Simulation summary

DFT (PBEsol) predicts that Sn2SiGe3 (Pmm2) has a density of states within about 0.4 eV of the Fermi level of 0.113 states/eV per atom. DFT (PBEsol) gives an Ir atom occupying a Ge lattice site in Hf₃Ge₂ (P4/mbm) (substituted fraction x = 1/12) a density of states within about 0.4 eV of the Fermi level of 0.687 states/eV per atom. DFT (PBEsol) gives Al₃Ga₂RuSc₃ (P31m) a density of states within about 0.4 eV of the Fermi level of 0.558 states/eV per atom. optB88-vdW gives Ba2MgAg3Zn4 (P-4m2) a density of states within about 0.4 eV of the Fermi level of 0.567 states/eV per atom.